Calculated properties

PBE predicts that pyrochlore Lu2Hf2O7 has a Poisson's ratio (Hill average) of 0.265, a longitudinal speed of sound in a polycrystal of 5.625 km/s, a transverse speed of sound in a polycrystal of 3.183 km/s and an elastic Debye temperature of 451.1 K.
vdW-DF-cx predicts that a sheet of Pb2 S1 Se1 has a calculated band gap of 1.33 eV.
HSE06 gives rutile SnO2 (space group No. 136) a calculated band gap of 2.94 eV. As measured, SnO2 (P42/mnm) has a band gap of 3.5 eV (n-type electrode).
PET-OMat-S (machine-learned potential) predicts that trigonal C1 Ge5 Si3 Sn3 (space group No. 156) (remark: without LO-TO splitting) has a highest zone-center phonon of 520 cm-1.
LDA predicts that body-centered cubic Mo has a density of states within about 0.2 eV of the Fermi level of 0.627 states/eV per atom, a mean Fermi velocity of 8.043 10⁵ m/s, a shear modulus (Hill average) of 126.1 GPa, a Young's modulus (Hill average) of 330.5 GPa, an elastic constant C11 of 507.7 GPa and an elastic constant C12 of 182.7 GPa. Experiment gives it a shear modulus of 120 GPa (polycrystal, arc-cast), a Young's modulus of 330 GPa (bcc, 293 K), a C11 of 460 GPa (single crystal, 293 K, ultrasonic) and a C12 of 176 GPa (bcc).
GLLB-SC gives monoclinic Hf1 O8 Ti3 (space group No. 12) (+2.4% shear deformation between [001] and [010]) a calculated smallest direct gap of 3.964 eV.
PBE predicts that B20 RuGe has a formation energy of -0.26 eV/atom.
PBE gives Hf3TiVN5 (space group Imm2) (+2% uniaxial strain along [010], other dimensions held) (remark: doubtful) a mean distance to the nearest neighbour of 2.193 Å, a shortest distance from Hf to its first shell of neighbours of 2.182 Å and a longest distance from Hf to its first shell of neighbours of 2.264 Å.
PBE0@PBE gives Na2CO3 (space group C2/m) (-1.2% biaxial strain in the (001) plane) a calculated smallest direct gap of 6.520 eV.
PBEsol gives monoclinic Ge1 Si3 Ti3 V1 (space group No. 6) (remark: doubtful: it includes the strain energy of another functional's geometry) a formation energy of -0.68 eV/atom.
r²SCAN predicts that tetragonal Ni3 P2 Pt3 (space group No. 115) has a density of states within about 0.2 eV of the Fermi level of 0.839 states/eV per atom.
BLYP gives rhombohedral Al1 Co1 (space group No. 166) (ferromagnetically ordered) a volume of 12.8 Å³/atom.
r²SCAN gives rhombohedral Ga7 Sn1 (space group No. 146) a density of states within about 0.2 eV of the Fermi level of 0.375 states/eV per atom.
SevenNet-0 (machine-learned potential) gives tetragonal Hf1 O6 Pb2 Ti1 (space group No. 123) (under 3 GPa pressure) a volume of 13.3 Å³/atom.
PBE gives Hg2SSe (space group P3m1) (-2% biaxial strain in the (0001) plane) a lowest optical phonon at the zone centre (negative if imaginary) of 20.46 cm⁻¹.
PBE+D3(BJ) predicts that trigonal Mo1 S2 Se2 W1 (space group No. 156) has a volume of 18.5 Å³/atom.
PBEsol predicts that a sheet of BiTaS2Se2 (remark: doubtful) has a work function of 5.51 eV.
PET-OMat-S+D3(BJ) (machine-learned potential) predicts that monoclinic Ga3 S1 Se2 (space group No. 8) has a lowest optical phonon at the zone centre (negative if imaginary) of 56.08 cm⁻¹.
HSE03 gives rhombohedral S3 Sn2 Te1 (space group No. 166) (under uniaxial strain of +1% in the [11-20] direction) a calculated band gap of 0.44 eV.
PBE+D3(BJ) predicts that VSnSe4 (space group P-3m1) (+0.75% uniaxial strain along [11-20]) has a magnetic moment of 0.18 μB/atom.
r²SCAN predicts that tetragonal C1 N2 S1 Sr6 (space group No. 123) has a formation energy of -0.49 eV/atom.
PBEsol predicts that tetragonal Mn1 Pt1 (space group No. 123) (remark: not the ground state; doubtful) has a formation energy of -0.25 eV/atom.
PBE0 predicts that monoclinic Al1 As1 In2 P2 (space group No. 8) (+2% axial strain along [010] at fixed cross-section) has a calculated smallest direct gap of 2.356 eV.
PBE gives orthorhombic Al3 As2 In1 P2 (space group No. 25) (biaxially strained by -1.5% in the (010) plane) an electron effective mass of 0.31 m_e.